Calculated properties

monoclinic rubidium iron oxide (Rb6Fe2O5) (Cm, #8)
functional: HSE
calculated E_g^dir: 2.750 eV
maximum local spin moment: 3.559 μ_B

orthorhombic Zr2Fe8SiGe3 (Amm2, #38), FM ordering
functional: GGA-PBEsol
V/N: 12.8 Å³/atom

trigonal cesium manganese vanadium fluoride (CsMnVF6) (P-31m, #162)
functional: r²SCAN
spin polarization near the Fermi level: 100 %
maximum local spin moment: 4.299 μ_B

tetragonal YInOSe2 (P4/nmm, #129)
functional: OFR2
V/N: 20.8 Å³/atom

orthorhombic carbon disulfide (Pbcn, #60)
functional: DD-RSH-CAM
calculated band gap E_g: 5.16 eV

tetragonal intermetallic V4Mo3Ru (P4/mmm, #123)
functional: r²SCAN
reflectivity at 589 nm: 61.99 %
real refractive index (193 nm): 0.812

rhombohedral intermetallic Sc4PdPt2Ga (R-3m, #166)
functional: LAK
density of electronic states g(E) within roughly 0.2 eV on either side of the Fermi level: 0.510 states/eV per atom

orthorhombic intermetallic Hf2Pt3Ru3 (Pmmm, #47)
functional: r²SCAN
density of electronic states g(E) within roughly 0.2 eV on either side of the Fermi level: 0.839 states/eV per atom

PuMg2 (Fd-3m)
functional: GGA-PBEsol
magnetization M: 2.05 μB/atom

rhombohedral intermetallic MgHf2Pt4Zn (R-3m, #166), under uniaxial strain of +2.4% in the [0001] direction, other dimensions fixed
functional: r²SCAN
mean nearest-neighbour distance: 2.785 Å
d_min(Mg–first shell): 2.781 Å
largest Mg–ligand distance in the first coordination shell: 2.875 Å

orthorhombic tungsten arsenide (WAs) (Pnma, #62), (001)-plane biaxial strain: +3%, cell clamped out of plane
functional: HSE
calculated band gap E_g: 0.00 eV

orthorhombic lutetium iron silicide (LuFeSi) (Pnma, #62)
functional: PET-OMat-S (machine-learned potential)
remark: without LO-TO splitting
maximum zone-center phonon frequency (no LO-TO splitting): 347 cm^-1

monoclinic SbS2 (C2/m, #12), (001)-plane biaxial strain: -1.5%
functional: r2SCAN+D3(BJ)
directional harmonic mean hole mass ⟨1/m_h*⟩⁻¹: 0.380 m0
strain energy: 3.334 meV per atom
direction-averaged in-plane stress σ_ip (positive for tension): -1.478 GPa

monoclinic ordered Ga0.5Al0.5N (Cm, #8), (100)-plane biaxial strain: +1.5%, cell clamped out of plane
functional: GGA-PBEsol
m_e*: 0.23 m0

trigonal titanium ruthenium molybdenum nitride (TiRu2MoN4) (P-3m1, #164)
functional: r²SCAN
ρ: 8.376 g/cc
mean nearest-neighbour distance: 2.120 Å
lattice parameter a: 2.888 Å
lattice parameter c: 11.03 Å
average of the 6 shortest interatomic distances from the Ti site: 2.058 Å

trigonal intermetallic Ru3CuAl2 (P3m1, #156)
functional: GGA-PBEsol
remark: without LO-TO splitting
maximum zone-center phonon frequency (no LO-TO splitting): 363 cm^-1

cubic calcium aluminum tantalum oxide (Ca2AlTaO6) (Fm-3m, #225), in the Sr2AlTaO6 lattice
functional: GGA-PBEsol
m_e*: 0.78 m0

rhombohedral In2Al5As6Sb (R3m, #160)
functional: PET-MAD-S 1.6 (machine-learned potential)
remark: without LO-TO splitting
maximum zone-center phonon frequency (no LO-TO splitting): 381 cm^-1

rhombohedral magnesium nickel tin oxide (MgNiSn2O6) (R3, #146)
functional: HSE
m_e*: 0.30 m0

cubic magnesium zinc cobalt sulfide (MgZnCo4S8) (F-43m, #216), (111)-plane biaxial strain: -3%, cell clamped out of plane
functional: CHGNet 0.3.0 (machine-learned potential)
strain energy: 19.73 meV per atom
direction-averaged in-plane stress σ_ip (positive for tension): -6.705 GPa

rhombohedral lanthanum thallium sulfide (LaTlS2) (R-3m, #166)
functional: WC
m_e*: 0.92 m0

trigonal Nb3TiSi2Sn2 (P3m1, #156)
functional: HSE
calculated band gap E_g: 0.00 eV

trigonal BiAs5Se6Te3 (P3m1, #156)
functional: rev-vdW-DF2
ΔE_f: -0.08 eV atom⁻¹

monoclinic intermetallic Ru4PtNi (Cm, #8), Cm ordering, 38% unlike pairs
functional: GGA-PBEsol
V/N: 13.2 Å³/atom